Calculated properties

The initial uptake of tricarbonyl(trimethylenemethane)ruthenium after the inhibitor acetic acid (100 Pa; a full layer wherever it stays) on OH-terminated amorphous MoO₃ (4.1 groups/nm², a model for natively oxidized Mo) relative to OH-terminated amorphous SiO₂ (4.1 groups/nm²) (partial pressure of the precursor: 10 Pa) was studied in transition-state theory on optB88-vdW//r2SCAN+rVV10 (no better than guessing on published processes) (remark: r2SCAN+rVV10 missed its lab check on sticking probabilities; first steps on ideal surfaces, not a film's selectivity; one patch of a glass that a learned potential made; the limits are for a further step that takes 1 s or no time; the reference surface relaxed to a lower form; the slab has a lower form; this approach missed its lab check on selectivity; uptake on SiO2 may be too high; uptake on oxidised Mo is rough), where its lower limit of log10 of the uptake rate on oxidised Mo over that on SiO₂ at 150 °C equals 0.5 and its upper limit of log10 of the uptake rate on oxidised Mo over that on SiO₂ at 150 °C equals 2.1.